PBEsol run on MnCo2PdNi4 (Pmmm) finished: a = 3.519 Å, b = 3.582 Å, c-axis lattice parameter = 7.086 Å, volumetric mass density = 9.554 g/cm³, average nearest-neighbour interatomic distance = 2.477 Å
PBEsol run on In2O3 (Cmc21), -1.5% biaxial strain in the (001) plane finished: ΔE vs. the undeformed cell = 2.672 meV/atom, mean biaxial stress (tension positive) = -1.459 GPa
PBEsol run on MnFePtCo (Imm2, #44) finished: calculated electronic band gap = 0.00 eV
GW (G0W0 from HSE06) run on NaP3O8 (C2/m, #12) finished: calculated smallest direct gap = 9.017 eV
HSE06 run on PuAl3 (Pm-3m) (remark: not the ground state; doubtful) finished: net magnetization = 1.34 μB/atom
PET-MAD-S 1.6 (machine-learned potential) run on Ag2HgSiSe2Te2 (Pm, #6) finished: formation energy = -0.22 eV per atom
PBEsol run on Ru5Al3 (Cmmm, #65) finished: formation energy = -0.35 eV per atom
r²SCAN run on Co2Ni2AgAl5 (P2/m, #10) finished: volumetric mass density = 6.412 g/cm³, average nearest-neighbour interatomic distance = 2.477 Å, a = 6.530 Å, b = 2.805 Å, c-axis lattice parameter = 6.765 Å, β (conventional cell) = 92.37 °